Computed values

| formula | symmetry | case | theory | remark | formation energy per atom [eV per atom] |
|---|---|---|---|---|---|
| CdCu2I4 | I-42m, #121 | - | MS0 | - | -0.42 |
| YVS4 | I41/a, #88 | - | revTPSS | doubtful: it includes the strain energy of another functional's geometry | -1.15 |
| MgCuS2 | P3m1, #156 | - | PBEsol | - | -0.71 |
| cubic double perovskite Ba2ZnWO6 | - | - | PBEsol | - | -2.57 |
| Sc2Pt9Ga | P4/mmm, #123 | - | MACE-MPA-0 (machine-learned potential) | - | -0.86 |
| Pb3Cd2Se2Te3 | Immm, #71 | - | PBEsol | - | -0.37 |
| TiGeSe4O12 | P-1, #2 | - | MACE-MPA-0 (machine-learned potential) | - | -1.46 |
| NaSnF2Cl | P21/m, #11 | - | HSE06 | - | -2.15 |
| HfZrTi2O8 | P422, #89 | - | PBEsol | - | -3.36 |
| Cu3In2Sb | Amm2, #38 | - | r2SCAN | - | 0.15 |
| ZrTeFI | R3m, #160 | R3m ordering, 55% unlike pairs | r2SCAN+D3(BJ)-ATM+SOC | doubtful: it includes the strain energy of another functional's geometry | -1.93 |
| TiHf2TaO8 | C222, #21 | - | PBEsol | not the ground state | -3.20 |
| Ta2CoZn | P4/mmm, #123 | - | RPA@r2SCAN | - | 0.00 |
| Pt2Zn4AlSi | P-6m2, #187 | - | PBEsol | - | -0.44 |
| Ti2IrPtNi2Tl2 | P-4m2 | - | PBEsol | - | -0.21 |
| TaNbW6 | Amm2, #38 | - | r2SCAN | - | -0.08 |
| IrNiCu2Ag3 | Cm, #8 | - | HSE06 | - | 0.30 |
| Co6TaSi4 | P-6m2, #187 | - | PBEsol | - | -0.58 |
| YbCd2P2 | P-3m1, #164 | - | MACE-MPA-0 (machine-learned potential) | - | -0.61 |
| Mg2Zn4Se5Te | Cm, #8 | - | HSE06 | - | -0.98 |
| Mn2GaS4 | Fd-3m, #227 | - | PBEsol | not the ground state | -0.59 |
| Ta3Cr2Rh | P4/mmm, #123 | - | RPA@r2SCAN | - | -0.19 |
| TaNbWS6 | Cm, #8 | - | LDA | - | -1.14 |
| Hg2GeTe4 | I-4, #82 | - | LDA | doubtful: it includes the strain energy of another functional's geometry | -0.08 |